Calculations on Ca$_2$CuGa$_3$Al$_4$ [P$\bar{4}$m2, no. 115] with PBEsol yield a mean atomic volume of 18.9 Å^3/atom. With PET-MAD-S 1.6+D3(BJ) (machine-learned potential), we obtain for Cd$_5$Hg$_2$STe$_6$ [Cm, no. 8] ((001) in-plane biaxial strain of -2.4%) a strain energy per atom of 5.718 meV/atom and a direction-averaged in-plane stress σ$_{ip}$ (positive for tension) of -1.177 GPa. With WC, we obtain for Mo$_2$VSi$_2$ [P4/mbm, no. 127] ((001) in-plane biaxial strain of +2.4%) an average DOS within approximately ±0.2 eV of the Fermi level of 0.871 states/eV per atom. With PET-MAD-S 1.6 (machine-learned potential), we obtain for SbSc$_3$S$_4$Te$_2$ [Cm, no. 8] (remark: without LO-TO splitting) a highest Γ-point phonon frequency of 371 cm^-1. Calculations on SnGeO$_4$ [Cm, no. 8] with PBEsol+U yield an electron effective mass m* of 0.19 m_e. With PET-OMat-S (machine-learned potential), we obtain for InGa$_3$SbAs$_3$ [P3m1, no. 156] (remark: without LO-TO splitting) a highest Γ-point phonon frequency of 241 cm^-1. With r²SCAN+SOC, we obtain for MgCo$_4$Zn$_3$ [P4/mmm, no. 123] a magnetization M of 0.78 μ_B/atom. Calculations on PtCu2Al3 [P-3m1] with vdW-DF-C09 (remark: doubtful: it includes the strain energy of another functional's geometry) yield a formation enthalpy of -0.48 eV per atom. Calculations on SrMg$_2$Hg$_2$ [I4/mmm, no. 139] ((100) in-plane biaxial strain of +2.4%) with MACE-MPA-0 (machine-learned potential) yield a mean atomic volume of 27.0 Å^3/atom. Calculations on Pb$_2$FeTaO$_6$ [P4/mmm, no. 123] (-3.6% biaxial strain in (110), no Poisson relaxation) with r2SCAN (remark: not the ground state) yield an avg. NN distance r$_{NN}$ of 2.079 Å, a shortest Fe–neighbor distance in the first coordination shell of 1.957 Å and a distance from iron to the furthest atom in its first coordination sphere of 1.969 Å. Calculations on In$_7$GaP$_5$Sb$_3$ [R3m, no. 160] (+1.5% biaxial strain in (0001), no Poisson relaxation) with r2SCAN yield a strain energy per atom of 5.366 meV/atom and a direction-averaged in-plane stress σ$_{ip}$ (positive for tension) of 1.949 GPa. With r2SCAN, we obtain for cubic KTaO$_3$ an electron effective mass m* of 0.42 m_e. Experiment gives it an electron mass of 0.8 m_e (perovskite, density-of-states, Seebeck coefficient). With r2SCAN, we obtain for full-Heusler MnCo$_2$Si ((001) in-plane biaxial strain of +2.4%) an average DOS within approximately ±0.2 eV of the Fermi level of 0.292 states/eV per atom, a Fermi velocity averaged over the Fermi surface of 5.481 10⁵ m/s, a degree of spin polarisation around E$_F$ of 96.47 %, a largest atomic spin magnetic moment of 3.190 μB, a strain energy per atom of 13.62 meV/atom and a direction-averaged in-plane stress σ$_{ip}$ (positive for tension) of 8.108 GPa. Experiment gives unstrained MnCo2Si (Heusler, Fm-3m) an ordered moment of 3.57 μB (for Mn). With LDA, we obtain for Hf$_3$Zr$_3$AgSb$_2$ [P$\bar{6}$2m, no. 189] a calculated energy gap of 0.00 eV. With OFR2, we obtain for Sr$_2$ZrPdO$_6$ [Fm$\bar{3}$m, no. 225] a calculated energy gap of 1.46 eV. Calculations on Rb$_4$Te$_3$Se [Pm, no. 6] ((001) in-plane biaxial strain of +3%) with HSE06 yield a lattice parameter a of 6.146 Å, a length of lattice vector b of 4.969 Å, a cell length c of 10.82 Å, a crystallographic density D$_x$ of 4.040 g/cm^3, an avg. NN distance r$_{NN}$ of 3.170 Å and a shortest Rb–neighbor distance in the first coordination shell of 3.503 Å. With PBEsol, we obtain for Ca$_2$CuF$_8$ [C2/m, no. 12] ((010) in-plane biaxial strain of +1%) a mean atomic volume of 13.1 Å^3/atom. Calculations on Ba2CuAg3O4 [C2/m] with r²SCANh yield a calculated energy gap of 2.78 eV. Calculations on Zr2S [P63/mmc] (at 7.5 GPa) with r2SCAN yield a lattice parameter a of 3.375 Å, a cell length c of 11.77 Å, a crystallographic density D$_x$ of 6.135 g/cm^3, an avg. NN distance r$_{NN}$ of 2.611 Å, a shortest S–neighbor distance in the first coordination shell of 2.611 Å and a distance from sulfur to the furthest atom in its first coordination sphere of 2.611 Å. With HSE06, we obtain for purple plague (AuAl$_2$) [Fm$\bar{3}$m, no. 225] (+1% strain applied along the [110] axis) a calculated energy gap of 0.00 eV. In the lab, unstrained AuAl2 (Fm-3m) shows a band gap of 0 eV (a metal, no gap). With PET-OMat-S (machine-learned potential), we obtain for MgHfBi [P4/nmm, no. 129] a formation enthalpy of -0.20 eV per atom. With PBEsol, we obtain for CuZnAs [P6$_3$mc, no. 186] ((11$\bar{2}$0) in-plane biaxial strain of -3%) a calculated energy gap of 0.00 eV. Calculations on BaLa$_2$Se$_3$ [P$\bar{3}$m1, no. 164] with PBEsol+SOC yield an average DOS within approximately ±0.2 eV of the Fermi level of 0.443 states/eV per atom. With HSEsol+SOC, we obtain for CoGe$_2$ [P4$_2$/mnm, no. 136] ((001) in-plane biaxial strain of +2%) an average DOS within approximately ±0.2 eV of the Fermi level of 0.315 states/eV per atom, a strain energy per atom of 7.664 meV/atom and a direction-averaged in-plane stress σ$_{ip}$ (positive for tension) of 4.078 GPa.